Calculations on a surface Mo atom (bonded to 10 Mo, and to 2 C of the adsorbate; level with the adsorbate-free surface's top heavy atom) beside intact adsorbed Mo(CO)6 on bare Mo(110) (coverage 0.89 per nm²) with r2SCAN on r2SCAN+rVV10 geometries (remark: partly dissociated, with a bond stretched by over 18%) yield a Bader charge of Mo (ground state) of 0.32 e and a Bader charge of Mo (with the core hole, counting its charge) of -0.14 e.